We ran OFR2 on RbCrS2O8 in P-3, trigonal (remark: doubtful) and found that its mean electron mass is 7.37 m_e. We ran EV93 on AlGa3S4Br4 in Cm and found that its mean electron mass is 0.50 m_e. When CsNa2Bi in Fm-3m, cubic (lattice parameters set to CsNa2Sb values) is calculated with HSEsol, the mean electron mass is 0.07 m_e. We ran r2SCAN+D3(BJ) on C19H14F6N2 in P-1, triclinic (pressure: 1.5 GPa) (remark: doubtful: the cell isn't fully relaxed) and found that its mean electron mass is 9.19 m_e. We ran DFT (PBEsol) on BaGa2Te4 in Cccm (on the lattice of SrGa2Te4) (remark: doubtful: the gap is so narrow that the bands may be inverted) and found that its mean electron mass is 0.19 m_e. When InAlS2 in I-42d is calculated with TASK, the mean electron mass is 0.44 m_e. When Al4ZrGeS10 in Amm2, orthorhombic (-1% biaxial strain parallel to (100)) is calculated with DFT (PBEsol), the mean electron mass is 0.77 m_e. We ran TPSS on SrZrTeO6 in P312, trigonal (pressure: 6 GPa) and found that its mean electron mass is 0.57 m_e. We ran r2SCAN meta-GGA on Zr2SiGeO8 in I-4m2, tetragonal (remark: doubtful: two programs disagree under PBEsol) and found that its mean electron mass is 1.78 m_e. We ran r2SCAN meta-GGA on Sr3MgFe2O9 in P-3m1 (-4.5% biaxial strain in the (0001) plane) and found that its mean electron mass is 0.61 m_e. When ScSbSe3 in P21/m, monoclinic (-0.8% biaxial strain parallel to (001)) is calculated with rVV10, the mean electron mass is 0.64 m_e. We ran r2SCAN+D3(BJ) on W2MoS4Te2 in Cm, monoclinic (ε = +2% along [010], all other strain components zero) (remark: doubtful) and found that its mean electron mass is 0.70 m_e.